When TaSiC2 in P3m1, #156 is calculated with LDA, the DOS within ~0.4 eV of EF is 0.345 states/eV per atom.
We ran LDA on TaNbN2 in C2, #5 and found that its DOS within ~0.4 eV of EF is 0.133 states/eV per atom.
We ran WC on TaNb3O8 in Pmmm (+2% biaxial strain in the (010) plane) and found that its DOS within ~0.4 eV of EF is 0.507 states/eV per atom.
When GeSi7C7Sn in P3m1, #156 is calculated with LDA, the DOS within ~0.4 eV of EF is 0.139 states/eV per atom.
When Li2Mn3GaO8 in R-3m, #166 is calculated with r2SCAN, the DOS within ~0.4 eV of EF is 0.215 states/eV per atom, the near-EF spin polarization is -64.27 % and the maximum local spin moment is 2.565 Bohr magnetons.
We ran PBE on CoAg in P63/mmc, #194 (FM state) and found that its DOS within ~0.4 eV of EF is 1.134 states/eV per atom, its near-EF spin polarization is -74.09 % and its maximum local spin moment is 1.883 Bohr magnetons.
We ran revTPSS on V2WMoTe8 in P3m1 and found that its DOS within ~0.4 eV of EF is 0.309 states/eV per atom, its near-EF spin polarization is -17.57 % and its maximum local spin moment is 0.927 Bohr magnetons.
We ran PBE on WMoAl10 in P312 (-1.5% uniaxial strain along [11-20]) and found that its DOS within ~0.4 eV of EF is 0.186 states/eV per atom, its strain energy per atom is 2.546 meV per atom and its uniaxial stress (tension positive) is -3.483 GPa.
When TiFe6Si6 in P6/mmm, #191 is calculated with PBE, the DOS within ~0.4 eV of EF is 0.832 states/eV per atom, the near-EF spin polarization is -39.95 % and the maximum local spin moment is 1.266 Bohr magnetons.
We ran PW91 on ZrTi9Ge6 in Amm2, #38 (+1.6% biaxial strain parallel to (010)) and found that its DOS within ~0.4 eV of EF is 0.755 states/eV per atom.
When Ru2CoNi2Si10 in R3m is calculated with LDA, the DOS within ~0.4 eV of EF is 0.344 states/eV per atom.
When LiInIr4O8 in F-43m, #216 (+2% biaxial (001) strain at constant perpendicular cell length) is calculated with PBE, the DOS within ~0.4 eV of EF is 0.382 states/eV per atom and the average in-plane stress (σxx + σyy)/2 (tensile > 0) is 4.892 GPa.
We ran r2SCAN on PbRu3O8 in Cmmm, #65 (-1.5% biaxial (001) strain at constant perpendicular cell length) and found that its DOS within ~0.4 eV of EF is 0.558 states/eV per atom.
We ran vdW-DF-cx on Hf5SnN6 in C2/m (+1.2% biaxial strain in the (010) plane) and found that its DOS within ~0.4 eV of EF is 0.278 states/eV per atom.
We ran PBEsol on La5Si3 in I4/mcm, #140 (under +1.2% shear between [100] and [001]) and found that its DOS within ~0.4 eV of EF is 0.951 states/eV per atom, its strain energy per atom is 0.363 meV per atom and its shear stress is 0.372 GPa.
When Hf2Ag in Cmcm is calculated with LDA, the DOS within ~0.4 eV of EF is 0.975 states/eV per atom.